DFT results

Calculations on SrMg3(CO3)4 (R32) with HSE06 yield an optical dielectric constant of 2.58, a refractive index n of 1.61, a birefringence δ of 0.159, a sub-gap reflectivity R of 0.054 and an electronic polarizability of 17.3 Å³ per formula unit.
With HSE06, we obtain for NaEr(SO4)2 (P21/m) an optical dielectric constant of 2.52, a refractive index n of 1.59, a birefringence δ of 0.059, a sub-gap reflectivity R of 0.052 and an electronic polarizability of 12.1 Å³ per formula unit.
With HSE06, we obtain for TiSn(BO3)2 (R-3) an optical dielectric constant of 4.74, a refractive index n of 2.18, a birefringence δ of 0.067, a sub-gap reflectivity R of 0.137 and an electronic polarizability of 14.7 Å³ per formula unit.
With r2SCAN, we obtain for Ta9VO25 (I-4) an optical dielectric constant of 4.73, an ionic dielectric constant of 37.2, a refractive index n of 2.17, a birefringence δ of 0.085, a sub-gap reflectivity R of 0.137 and an electronic polarizability of 62.7 Å³ per formula unit.